Calculated properties

formula & space group & system & method & remark & result \\
\hline
dissociation of adsorbed Al(CH2CHCH2)(N(CH3)2) into adsorbed Al(CH2CHCH2) and adsorbed N(CH3)2 on Al-terminated NiAl(100) & - & - & optB88-vdW//rev-vdW-DF2 & this method puts whole depositions too far uphill & surface reaction energy ΔE, each adsorbate in its own cell 0.02 eV \\
Hf(NH2)2I2 + NH3 → Hf(NH2)3I + HI (gas-phase protonolysis) & - & - & r²SCAN-D4//ωB97X-D3(BJ) & the same calculation in ωB97M-V missed its lab check on transition metals' reaction enthalpies & enthalpy change of the reaction at 298 K 77.7 kJ mol⁻¹ \\
wurtzite CdS & P63mc & Te on S's site, in the growth that favours it most, with chemical potentials relative to the elements of 0 eV for Te and -0.54 eV for S & r²SCAN+rVV10 with HSE06 band edges & the defect may not keep this charge in a larger cell; not checked against measurements & formation energy at the VBM for charge state +1 0.38 eV \\
nitrided SiO2 on Si0.75Ge0.25(110) strained to Si & - & N atom (bonded to 3 Si at 1.72 to 1.75 Å; 0.0 Å from the defect's centre; 0.2 Å into the Si0.75Ge0.25 from the interface) at an N dangling bond (backed by two Si) (charge 0; spin moment 1 μB; 0.2 Å into the Si0.75Ge0.25 from the interface) in a stack & r²SCAN ΔSCF on HSE06 geometries & atoms' shifts narrowly missed their lab check; one small model of the interface; the mean of any spin-split line; the defect has rebonded away from its first site & N 1s BE referenced to the Si0.75Ge0.25 VBM (calibrated to a single experimental peak) 397.34 eV \\
the product complex of the gas-phase ligand exchange SiH2(CH3)(N(CH3)2) + Al(CH3)3 → SiH(CH3)2(N(CH3)2) + AlH(CH3)2 & - & singlet & ωB97X-D3(BJ) & - & aluminum–hydrogen distance for the bond that the reaction forms 1.62 Å; Al-H Mayer bond order (bond formed by the reaction) 0.92 \\
gas-phase dissociation NbF4(NEtMe) → NbF3(NEtMe) + F & - & - & PBE0-D3(BJ)//ωB97X-D3(BJ) & not checked against measurements & bond dissociation energy at 0 K 5.14 eV \\
TiO2-terminated (001) surface of tetragonal SrTiO3, bare before adsorbing 14.9 HCl per nm² & - & in-plane supercell area: 1.21 nm2 & rev-vdW-DF2//r²SCAN+rVV10 & a rebuilt layer, which a real surface needn't reach & shift of the vacuum level from the unmodified surface, relative to the potential deep in the slab 2.26 eV \\
beta-Ga2O3 & C2/m & Be on Ga's site, charge 0, spin 1/2, on the Ga site with 4 O at a mean 1.84 Å, about Cs symmetry, nucleus: O with 1 Be at 1.98 Å and 2 Ga at 2.09 Å, with the most spin & r²SCAN on HSE06 geometries & - & e²qQ/h for ¹⁷O -12.7 MHz; Voronoi spin population of the atom 0.845 electrons \\
Ti2N & P4_2/mnm, no. 136 & diffusion of interstitial iodine, 3D migration, highest saddle point, I with 7 Ti + 3 N neighbours, host Ti and N atoms relaxed off-site & DFT-r2SCAN & - & minimum I-Ti distance 2.39 Å; minimum I-N distance 2.68 Å; off-center displacement of I from the vacancy at the nearest ideal Ti site 1.61 Å; distance from I to the nearest N vacancy 2.2 Å \\
anatase TiO2 & I41/amd & Y on Ti's site next to Y on Ti's site, charge -1, spin 1/2, about C1 symmetry, nucleus: O with 3 Ti at 1.91 to 2.01 Å, 2.59 Å from the atom with the most spin & PBEsol on HSE06 geometries & - & ¹⁷O Fermi contact term -11.0 MHz; axial component of the ¹⁷O hyperfine tensor, (A∥ − A_iso)/2 -13.3 MHz; e²qQ/h for ¹⁷O 1.27 MHz; Voronoi spin population of the atom 0.084 electrons \\
adsorbate-free monoclinic ZrO2(-111) surface & - & ordered monolayer of the phosphonic acid C11H26NO3P (R-PO(OH)2 → RPO3H* + H*, R = 11-aminoundecyl, H* on a surface anion) & r²SCAN+rVV10 on rev-vdW-DF2 geometries & this kind of calculation missed its lab check; at one density or more, a proton has passed between the heads, so the equation gives their average form; at one density or more, protons moved, so the layer isn't quite the equation's product & optimal packing density in terms of energy per molecule, comparing 2.25 and 4.51 2.25 molecules/nm² \\
Os2Al3 & I4/mmm & free-standing 2.2 nm thick (110) film, 10 atomic layers & DFT-r2SCAN & not checked against measurements & E − E_bulk per atom at 0 K 0.184 eV per atom; excess energy per unit nominal surface area at 0 K 2.36 J m-2 \\
alpha-quartz SiO2 & P3_221, no. 154 & S_O-H_i pair, charge 0, spin 1/2, about C1 symmetry, nucleus: O with 2 Si at 1.61 Å, 2.45 Å from the atom with the most spin & PBEsol on HSE06 geometries & this charge is never the stable one & ¹⁷O Fermi contact term -4.81 MHz; axial component of the ¹⁷O hyperfine tensor, (A∥ − A_iso)/2 -2.32 MHz; e²qQ/h for ¹⁷O -5.32 MHz; Voronoi spin population of the atom 0.013 electrons \\
amorphous In-Ga-Zn oxide (In:Ga:Zn = 1:4:1) & - & In atom (with a share of the trapped electrons; neighbours O at 2.14, 2.21 and 2.22 Å; nearest metal In at 2.86 Å; 5.94 Å from the defect) at interstitial H (charge -1; as a hydroxyl; nearest metals Ga at 2.4 Å, Ga at 2.5 Å, Ga at 2.6 Å, Ga at 3.0 Å and In at 3.1 Å) & HSE06 on r²SCAN geometries & such values missed their lab check, which had only other elements; a learned potential made the glass; metals trap two of the electrons, and in HSE06 such forms are almost never as stable as charge +1 & QCC C_Q for In-115 -284 MHz; electric field gradient asymmetry parameter 0.41 \\
PdSi & Pnma, no. 62 & suspended (001)-oriented film, 1.84 nm in thickness,, slab of 24 atomic planes cleaved to leave Si 0.73 Å above the underlying Pd plane on each face, conduction along [010] at 300 K & DFT-r2SCAN & not checked against measurements & Sharvin conductance per unit width with EF shifted by -0.2 eV 12.0 G₀/nm; Sharvin conductance per unit width with EF shifted by -0.1 eV 11.4 G₀/nm; Sharvin conductance per unit width with EF shifted by +0.1 eV 11.0 G₀/nm; Sharvin conductance per unit width with EF shifted by +0.2 eV 10.8 G₀/nm \\
OH coadsorbed with EtCp on Rh(211) (EtCp preadsorbed at 1.7 nm⁻²) & - & periodic surface cell of 1.78 square nanometres & RPBE//rev-vdW-DF2 & the same calculation in rev-vdW-DF2 missed its lab check on clean surfaces; the clean surface's cell may differ in width & shift in adsorption energy vs. the clean surface (positive if weaker) 0.02 eV \\
(H2)_i in a-In2O3 & - & mean over near-void sites & DD-PBE0 & a learned potential made the glass; not checked against measurements & smallest site-to-site hopping barrier of H2 (one hop, charge 0) 0.69 eV \\
perovskite SrTiO3 with 4 Sr replaced by Ba in a supercell of 8 formula units & - & one quasi-random cell, (111) film clamped to the lattice of SrRuO3, space group Cc, pseudocubic axes a ≤ b ≤ c & r²SCAN+rVV10 & not checked against measurements; for one orientation of the dopants & a 3.930 Å; lattice parameter b 3.930 Å; lattice parameter c 3.932 Å; V/f.u. 60.73 Å³; average inter-octahedral bond angle at the shared anions 174.8 degrees; largest departure of a unit-cell angle from 90° 0.6 degrees \\
cubic Y2O3 & Ia-3, no. 206 & Si_Y-Zr_Y pair, charge +1, spin 1/2, on the Y site with 6 O at a mean 2.28 Å and the Y site with 6 O at a mean 2.28 Å, about C1 symmetry, nucleus: Zr with 6 O at 2.05 to 2.76 Å, part of the defect and with the most spin & DFT-HSE06 & not checked against measurements; this charge is never the stable one & e²qQ/h (⁹¹Zr) -51.7 MHz; asymmetry parameter η 0.85 \\
RuTi & Pm-3m, no. 221 & Mn_Ti, chemical potentials bounded by the elemental phases or spontaneous vacancy formation, competing compounds not considered & RPBE on r²SCAN geometries & not checked against measurements; may not be converged with the cell's size & dissolution energy of Mn from bulk Mn (Ru-rich) -0.12 eV; dissolution energy of Mn from bulk Mn (Ti-rich) 1.36 eV \\
β-Si3N4 & - & C_Si-Mg_Si pair, ground-state configuration in each charge state & DD-r²SCAN & the supercell may bias an open shell's anisotropy; not checked against measurements & formation energy shift per percent of tensile biaxial (001) strain, q = -1, at EF = EV -235 meV/%; strain sensitivity of the defect formation energy under [100] uniaxial tensile stress, signed minimum over orientations (q = -1, Fermi level at VBM) -182 meV/%; max ∂E_form/∂ε for [100] uniaxial stress, tension positive, maximum taken over orientations, charge state q = -1, εF = VBM 60 meV/% \\
ZrSiO4 & I4_1/amd, no. 141 & Cl_O-V_O pair, at the global minimum of its migration energy profile & DFT-PBEsol & not checked against measurements & ΔV_rel (q = +1, EF = EV) 5.0 Å³; charge-state +1 relaxation volume, Fermi level pinned to the conduction band edge 9.2 Å³ \\
one Br atom on free-standing graphene with a four-atom hole (one C and its three neighbours) whose 6 rim atoms each carry one H & - & - & transition-state theory on r²SCAN+rVV10 & not checked against measurements; the atom probably desorbs more easily than it passes; rough, by a factor of ten or more; no tunnelling & log10 k (k in s⁻¹) for crossing the sheet's penetration barrier at 25 °C, starting from the landing site -25.6; log10 k₀ (s⁻¹) for barrier crossing through the sheet from the landing site at 25 °C 11.1; log10 k (k in s⁻¹) for crossing the sheet's penetration barrier at 400 °C, starting from the landing site -5.1; log10 k₀ (s⁻¹) for barrier crossing through the sheet from the landing site at 400 °C 11.1 \\
HfSiO4 & I4_1/amd, no. 141 & Al_Si-F_O pair, charge -1, spin 1/2, about Cs symmetry, nucleus: Si with 4 O at 1.60 to 1.63 Å, 3.64 Å from the atom with the most spin, mean of 2 alike & DD-PBE0 on HSE06 geometries & this charge is never the stable one; the isotropic part lacks core polarization & A_iso(²⁹Si) -0.68 MHz; ²⁹Si dipolar hyperfine coupling T (A∥ = a_iso + 2T) -0.94 MHz \\
gaseous Al(tBu)2 & - & name: bis(tert-butyl)aluminium & binary-encounter-Bethe (BEB) theory on G0W0 levels//ωB97X-D3(BJ) & this method missed its lab check & maximum total EI cross section 28.1 Å² \\
amorphous In-Ga-O with In:Ga = 3:1 & - & In atom (neighbours O at 2.05, 2.15, 2.21, 2.25 and 2.32 Å; H at 1.94 Å; nearest metal In at 3.01 Å; 1.94 Å from the defect) at an O vacancy holding one H (charge +1; as H on metal; the missing O was bonded to 4 In; nearest metals In at 2.2 Å, In at 2.4 Å, In at 2.6 Å, In at 2.7 Å and Ga at 2.9 Å) & HSE06 ΔSCF on r²SCAN geometries & not checked against measurements; a learned potential made the glass; without the cell's charged background, about 0.2 eV higher per unit of positive charge & In 3d core-level binding energy shift relative to the In average in the defect-free film -0.07 eV \\
Pca2₁ Hf0.5Zr0.5O2 with 3.12% Ba on cation sites, compensated by vacancies on 1.56% of O sites & - & (111)-oriented film at -1% biaxial strain, single Zr16Hf15BaO63 special quasirandom structure, lowest unconstrained polarization-switching path found for 32 formula units & DFT-r2SCAN & not checked against measurements & energy barrier to polarisation reversal, ΔEb 37.5 meV per formula unit \\
bare CoSi2(111), ending in a Si-Co-Si trilayer & - & surface Si atom (bonded to 3 Co and 3 Si, and to C of the adsorbate; 0.1 Å below the adsorbate-free surface's top heavy atom) beside intact adsorbed NiCp2, coverage 0.91 per nm² & RPBE ΔSCF on r²SCAN+rVV10 geometries & its lab check passed, but had no case like this; partly dissociated, with a bond stretched by over 18% & Si 2p3/2 binding energy (referenced to the Fermi level, calibrated to one measured line) 99.36 eV; Si 2p3/2 binding energy shift relative to the substrate peak -0.14 eV \\
antipolar orthorhombic Pbca HfO2 with cation fractions of 12.5% aluminum and 6.25% tungsten & - & zero stress, one Hf26Al4W2O64 special quasirandom structure (SQS) & DFT-r2SCAN & not checked against measurements & min(apc, bpc, cpc) 4.960 Å; bpc (apc ≤ bpc ≤ cpc) 5.020 Å; maximum pseudocubic lattice parameter 5.183 Å \\
hydroxylated m-HfO2(-111) with 2.3 terminal and 2.3 bridging OH groups per nm² & - & band of the bend of CH bonded to two C and Ru (mixed with the C-C stretch of CH bonded to two C and Ru; the 3rd highest in wavenumber of 6 such; 2 modes per cell) at the reacting site after the step O-H* + RuCp2 → O-Ru(C5H5)* + CpH, slab model with a cell area of 1.3 nm² & r²SCAN+rVV10 & not checked against measurements; the product may have lower forms & IR intensity per cell from the dynamic dipole normal to the surface 0.0 km/mol \\
gas-phase abstraction Pt(MeCp)(CH3)3 + Br → Pt(cyclo[C(CH2)CHCHCHCH])(CH3)3 + HBr & - & - & ωB97X-D3(BJ) & - & ΔSr(T = 298 K, P = 1 bar) 25.3 J/(mol K); zero-point energy correction to the reaction enthalpy -19.4 kJ mol⁻¹ \\
CH2 on Mo(110) in the presence of preadsorbed acac (2.3 ligands/nm²) & - & 1.75 nm² cell, acac: acetylacetonate & r²SCAN+rVV10//rev-vdW-DF2 & the same calculation in rev-vdW-DF2 missed its lab check on clean surfaces; the layer rearranges into a lower form than its reference & energy of formation from CH4(g) and H2(g) 0.38 eV \\